| compound | system | method | remark | outward kinetic energy left to the CH once it has escaped (estimated after a recoil of 15.74 eV) [eV] | outward kinetic energy left to the CH once it has escaped (estimated after a recoil of 16.82 eV) [eV] |
|---|---|---|---|---|---|
| diamond(111), with one H on each top C atom | recoil ejection of CH from the surface, kick along the outward normal to the group CH as a whole, which has 3 C-C bonds to the surface and whose C lies 1.10 Å below the highest atom, 0.88 nm² cell at 0 K | r2SCAN molecular dynamics | not checked against measurements | 0.44 | 1.96 |